Simulation summary

According to r²SCAN+rVV10, acetylacetone (enol) adsorbed on bare Si(100), with buckled dimers (p(2×2)) (molecular adsorption, coverage 0.85 nm⁻²) (remark: this method missed its lab check; at best metastable, as a reacted form is lower in r2SCAN+rVV10) has an adsorbate binding energy Eb (more negative = stronger binding) of -2.52 eV. At the RPA+rSE@PBEsol//r²SCAN+rVV10 level, acetylacetone (enol) adsorbed on hydroxylated monoclinic HfO2(-111), with 2.3 terminal OH, 2.3 bridging OH and 2.3 H2O per nm² (coverage 0.76 per nm², intact) (remark: not checked against measurements; at best metastable, as a reacted form is lower in r2SCAN+rVV10) shows an adsorbate binding energy Eb (more negative = stronger binding) of -1.24 eV. According to RPBE-D3//r²SCAN+rVV10, SiI4/hydroxylated α-Al2O3(0001), bridging OH density 15.3 nm⁻² (molecular adsorption, coverage 0.73 nm⁻²) (remark: not checked against measurements) has an adsorbate binding energy Eb (more negative = stronger binding) of -0.69 eV. According to CCSD(T)-corrected RPA+rSE//r²SCAN+rVV10, MeNH2 adsorbed on α-quartz SiO2(0001) with 9.7 geminal silanols per nm² (molecular adsorption, coverage 0.70 nm⁻²) (remark: this method missed its lab check) has an adsorbate binding energy Eb (more negative = stronger binding) of -0.61 eV.